Hg4Zn4S5Se3 (Cm) (+1% uniaxial strain along [100]) was studied in WC, where its average volume per atom equals 23.2 Å3/atom.